DFT results

Crystal  Space group  Method  Result
Mg2SnN  P63/mmc  r²SCAN  ΔH_f -0.57 eV per atom
Gd4Te7  P-4m2  r²SCAN  B_0 58 GPa